Computed values

Q: What does PBEsol on HSE06 bands + spin-orbit coupling give for MgScNO (P4/mmm) (+1.2% uniaxial strain along [001])?
A: The μ_p (⊥ stress, avg., 300 K) is 450.2 cm²/(V s).

Task: estimate the HISS result for the Mn-In compound MnIn (P6/mmm, no. 191) (remark: without LO-TO splitting).
Answer: highest phonon wavenumber at q = 0 (without LO–TO splitting) 237 1/cm

Task: estimate the HSEsol result for Au₂SbAsS₄ (P1, no. 1) ((010) biaxial strain, ε = -3%).
Answer: calculated energy band gap 1.61 eV

Q: What does DFT (PBEsol) give for YScCd (I4mm)?
A: The formation energy is -0.19 eV per atom.